Simulation summary

We ran r²SCAN on PbIn₅Fe₆ (#71) and found that its magnetic moment per atom is 1.20 μB per atom.